First-principles data

crystal & space group & system & method & remark & result \\
\hline
cubic Y2O3 & - & Mg_Y, Wyckoff 24d, x = 0.28, y = 0, z = 0.25 & DD-RSH-CAM & further charges may be stable & transition level above valence band (+2/+1) 1.88 eV; transition level below conduction band (+2/+1) 5.18 eV; transition level above valence band (+1/0) 2.20 eV; transition level below conduction band (+1/0) 4.85 eV; transition level above valence band (0/-1) 2.32 eV; transition level below conduction band (0/-1) 4.74 eV \\
rhombohedral LiTaO3 & - & Vac_O[0], charge state 0 & HSE06 & this method missed its lab check & formation energy (against half a free O2 molecule) 6.71 eV \\
wurtzite InSb & P63mc & Sn_Sb & HSE06 & - & transition level above valence band (0/-1) 0.03 eV; transition level below conduction band (0/-1) 0.34 eV \\
spinel MgGa2O4 & Fd-3m & (110) surface, ending in half a plane of Ga over O & r2SCAN & - & filled surface states above valence top 0.35 eV; empty surface states below conduction bottom 0.50 eV; tensile surface stress averaged over directions 0.2 N/m \\
monoclinic HfO2 & P21/c & nearest-neighbor C_O–Mg_Hf pair & r2SCAN & the host may rearrange around C_O–Mg_Hf(+4); C_O–Mg_Hf(+4) may not be converged & metastable transition level above valence band (+4/+3) 2.50 eV \\
wurtzite CdS & P63mc & S_Cd & HSE06 & further charges may be stable & transition level above valence band (+2/+1) 0.36 eV; transition level below conduction band (+2/+1) 1.87 eV; transition level above valence band (+1/0) 0.71 eV; transition level below conduction band (+1/0) 1.52 eV; transition level above valence band (0/-2) 1.96 eV; transition level below conduction band (0/-2) 0.27 eV \\
RhSn2 & I4/mcm & (101) surface, ending in Sn over Rh & r2SCAN & - & tensile surface stress averaged over directions 1.7 N/m \\
Zr3Sb & I-4 & (101) surface, ending in Zr over Sb & r2SCAN & - & work function 3.52 eV \\
trigonal Ce2SiI2 & P-3m1 & - & r²SCAN+rVV10 & - & volume 36.1 Å³/atom \\
monoclinic VMoTe4 (vanadium molybdenum telluride) & Cm & - & r²SCAN+rVV10 & - & nearest neighbours (V–Te) 2.66 Å; nearest neighbours (Mo–Te) 2.68 Å \\
Ca2HfO4 & Pbam & (110) surface, ending in Ca over O & r2SCAN & - & outer atoms move out from slab middle (Ca) -0.28 Å \\
Ca2MgSi2O7 & P21/c & (100) surface, ending in half a plane of O over Ca, from the bulk band edges & HSE06 & - & ionization energy 7.26 eV \\
rhombohedral Y6TeO12 & R-3 & Y_i & r²SCAN with HSE06 band edges & further charges may be stable & transition level above valence band (+3/+1) 2.46 eV; transition level below conduction band (+3/+1) 2.28 eV \\
monoclinic BiSb7Te12 & C2/m & Vac_Te, on the 8j site with fractional coordinates 0.03, 0.38, 0.35 & r²SCAN+rVV10 with HSE06 band edges & further charges may be stable & transition level above valence band (+2/0) 0.17 eV; transition level below conduction band (+2/0) 0.32 eV \\
orthorhombic SrRuO3 (strontium ruthenium oxide) & Pnma & rhodium dissolved at low concentration & r2SCAN & it replaces Ru & heat of solution at saturation -0.03 eV; change of volume 0.4 Å³ per solute atom; solute moment 0.2 μB \\
Ba5Ta2O9(O2) & C2/c & - & r2SCAN & - & formation energy -3.05 eV/atom \\
Ba12Pd5Pt & C2/m & (001) surface, ending in 3 Ba over 3 Pd & r²SCAN+rVV10 & - & work function 2.45 eV \\
Sr3Al4O9 & P-1 & (001) surface, ending in Al over 3 O & r2SCAN & - & outer atoms move out from slab middle (Al) -0.25 Å \\
Ni2P2O7 & C2/m & (11-1) surface, ending in half a plane of O over half a plane of O and P & r²SCAN+U & - & filled surface states above valence top 1.18 eV; empty surface states below conduction bottom 0.36 eV; tensile surface stress averaged over directions 1.9 N/m \\
CuMg2InS4 & I-42m & In vacancy, in the growth that favours it most & r²SCAN with HSE06 band edges & further charges may be stable & formation energy with Fermi level at valence band top (charge -3) 7.71 eV \\
TiFeRhAl & F-43m & (111) surface, ending in Ti over Rh, from the bulk band edges & r2SCAN & - & electron affinity 2.84 eV \\
trigonal Cr6C2N & P-31m & (0001)-oriented surface, top layer N, then 2 Cr & r2SCAN & - & work function 5.01 eV \\
diamond (C) & - & Ag_C & r²SCAN with HSE06 band edges & - & transition level above valence band (+2/+1) 0.61 eV; transition level below conduction band (+2/+1) 4.70 eV; transition level above valence band (+1/0) 2.06 eV; transition level below conduction band (+1/0) 3.24 eV; transition level above valence band (0/-1) 3.09 eV; transition level below conduction band (0/-1) 2.21 eV \\
tetragonal Ba2Sr2Bi2O (barium strontium bismuth oxide) & I4/mmm & (001)-oriented surface, top layer Ba, then Bi, from the bulk band edges & r²SCAN+rVV10 & - & electron affinity 2.43 eV \\
orthorhombic NbNiP (niobium nickel phosphide) & Pnma & aluminum dissolved at low concentration & r2SCAN & it replaces P & heat of solution at saturation 0.97 eV; change of volume 4.0 Å³ per solute atom \\
orthorhombic Ca3YSe4 (calcium yttrium selenide) & Cmmm & (110)-oriented surface, top layer half a plane of Ca, then 2 Se & r²SCAN+rVV10 & - & outer atoms move out from slab middle (Ca) -0.18 Å \\
BaAgScSe3 & P21/m & F on Se's site, site 2e at 0.54 0.25 0.36 & r²SCAN+rVV10 with HSE06 band edges & - & transition level above valence band (+1/0) 1.39 eV; transition level below conduction band (+1/0) 0.03 eV \\
orthorhombic TaVMn intermetallic & Cmcm & Va_V[0], V-rich conditions & r2SCAN & ends as Mn on V's site beside a vacancy of Mn & unrelaxed formation energy 3.85 eV \\
cubic Zr3Zn3C (zirconium zinc carbide) & Fd-3m & (110)-oriented surface, top layer half a plane of ZnC, then 2 Zr & r2SCAN & - & outer atoms move out from slab middle (Zn) -0.27 Å; outer atoms move out from slab middle (C) -1.99 Å \\
hollandite-type KV4O8 & - & (100)-oriented surface, top layer half a plane of K, then O & r2SCAN & - & outer atoms move out from slab middle (K) -0.39 Å \\
rhombohedral Ag6VF12 (silver vanadium fluoride) & R-3 & (11-20)-oriented surface, top layer Ag, then F and AgF & r2SCAN & - & surface energy 0.30 J/m2 \\
tetragonal Cd2OS & I-42d & (001)-oriented surface, top layer half a plane of Cd, then OS, from the bulk band edges & r2SCAN & - & ionization energy 5.67 eV \\